Computed values

At the PBEsol level, C at the O position (CO) in monoclinic Ga2O3 (+4 charged defect at the triply coordinated O position with two Ga neighbors on tetrahedral sites, C shifts off-site during optimization, much like an interstitial next to a vacancy) (remark: rough, as an atom is too loosely held to be harmonic) shows a C–O bond-stretching force constant (closest O atom among the neighbours of C and of its original site) of 48.9 eV/Å², a C–O stretching force constant for the 2nd nearest O atom among the neighbors of C and of its initial site of 21.6 eV/Å², a C–Ga bond-stretching force constant (closest Ga atom among the neighbours of C and of its original site) of 8.3 eV/Å², a C–Ga stretching force constant for the 2nd nearest Ga atom among the neighbors of C and of its initial site of 3.7 eV/Å² and a k_stretch(C–Ga) for the 3rd closest Ga to C among those adjacent to it or to its initial site of 0.3 eV/Å².